Q: What does ωB97M-V//r2SCAN+rVV10 give for the reaction OH* + BuSH → SBu* + H2O (BuSH = butanethiol) on a-HfO2 (6.7 OH/nm²) (supercell area of 1.19 nm²) (remark: not checked against measurements; one patch of a glass that a learned potential made)?
A: The ΔE_rxn (separated reactants → adsorbed products) is -1.11 eV, the net reaction energy with reactants and products at infinite separation is -0.11 eV and the energy cost of desorbing the volatile by-product is 1.00 eV.